With transition-state theory on r²SCAN+rVV10, we obtain for one CO2 molecule in GeS2 in non-crystalline form (at one cell's bottleneck, centred 2.53 Å from the nearest atom of the undisturbed glass, closest contact O to S 2.82 Å) (remark: not checked against measurements; a learned potential made the glass; may hold only below about 10^5 Pa; uncertain by an order of magnitude or more; a real film may be far more permeable) a log10 of that cell's dilute-gas permeability in mol/(m s Pa) at 25 °C of -20.8.